r²SCAN molecular dynamics gives one impact of a neutral 8 eV He atom on bare W(100) (incident along the normal, on a line that passes 0.46 Å from W at the top and 1.80 Å from W 1.5 Å below the top, slab at 0 K, depths below the host's highest atom, negative above it) (remark: one trajectory, not a mean) a depth of the projectile (at 20.2 fs) of -1.75 Å, a depth of the projectile (at 23.7 fs) of -2.24 Å, a depth of the projectile (at 27.2 fs) of -2.74 Å and a depth of the projectile (at 30.6 fs) of -3.25 Å.
r²SCAN molecular dynamics gives one impact of a neutral 35 eV Ar atom on Si(100)-(2×1), with one F on each dimer atom (incident along the normal, aimed at a point 0.1 Å from the highest Si atom, on a line that passes 0.59 Å from F 1.5 Å above the top and 0.10 Å from Si at the top, slab at 0 K, depths below the host's highest atom, negative above it) (remark: one trajectory, not a mean) a depth of the projectile (at 33.1 fs) of -1.64 Å, a depth of the projectile (at 45.2 fs) of -1.13 Å, a depth of the projectile (at 70.8 fs) of -0.71 Å, a depth of the projectile (at 111.2 fs) of -0.77 Å, a depth of the projectile (at 186.1 fs) of -1.93 Å and a depth of the projectile (at 216.1 fs) of -2.53 Å.
r²SCAN molecular dynamics predicts that one impact of a neutral 14.3 eV Xe atom on bare (111) face of Pt (45° off-normal incidence, aimed along a line 1.61 Å from one top-layer Pt atom and 1.20 Å from another, substrate temperature 0 K, depths relative to the highest substrate atom, negative above it) (remark: one trajectory, not a mean) has a depth of the projectile (at 1.3 fs) of -4.26 Å, a depth of the projectile (at 16.5 fs) of -3.77 Å, a depth of the projectile (at 30.6 fs) of -3.30 Å, a depth of the projectile (at 44.7 fs) of -2.84 Å, a depth of the projectile (at 59 fs) of -2.39 Å and a depth of the projectile (at 73.9 fs) of -1.97 Å.
r²SCAN molecular dynamics gives one impact of a neutral 5 eV Cl atom on fluorinated m-HfO2(-111) (18.3 F/nm²) (normal impact, in-plane distance from the aim point 1.14 Å for F (height 1.0 Å) and 1.30 Å for Hf (depth 0.5 Å), sample at 0 K, depths referenced to the topmost host atom, negative outward) (remark: one trajectory, not a mean) a depth of the projectile (at 1.3 fs) of -4.01 Å, a depth of the projectile (at 13.3 fs) of -3.38 Å, a depth of the projectile (at 25.4 fs) of -2.75 Å, a depth of the projectile (at 36.8 fs) of -2.23 Å, a depth of the projectile (at 39 fs) of -2.14 Å and a depth of the projectile (at 60.8 fs) of -1.53 Å.
r²SCAN molecular dynamics predicts that one impact of a neutral 25 eV H atom on bare (111) face of Cu (θi = 0° from the normal, aim point 0.1 Å off the topmost Cu, impact parameter b = 0.10 Å (top Cu) and 1.36 Å (Cu, 2.1 Å deep), T_slab = 0 K, depth = 0 at the topmost host atom, positive downward) (remark: the pseudopotentials make the closest collision's repulsion too high; one trajectory, not a mean; leaves out the loss to the electrons, which may be larger) has a depth of the projectile (at 5.3 fs) of -1.62 Å and a depth of the projectile (at 6.2 fs) of -2.21 Å.
r²SCAN molecular dynamics gives one impact of a neutral 15 eV Ar atom on rearranged form of amorphous Si3N4 with NH2 and NH (incident along the normal, aimed at a point 0.1 Å from the highest Si atom, on a line that passes 0.60 Å from H 0.7 Å above the top and 0.66 Å from N at the top, slab at 0 K, depths below the host's highest atom, negative above it) (remark: one trajectory, not a mean; a learned potential made the glass) a depth of the projectile (at 1.3 fs) of -3.67 Å, a depth of the projectile (at 8.8 fs) of -3.03 Å, a depth of the projectile (at 16.3 fs) of -2.40 Å, a depth of the projectile (at 24.8 fs) of -1.75 Å, a depth of the projectile (at 29 fs) of -1.48 Å and a depth of the projectile (at 36.1 fs) of -1.12 Å.